Calculated properties

| Compound | Symmetry | Theory | DOS near EF (about ±0.4 eV) [states/eV per atom] | Largest atomic spin magnetic moment [μB] |
|---|---|---|---|---|
| Mo4AlSe8 | F-43m | DFT (LDA) | 0.390 | 0.003 |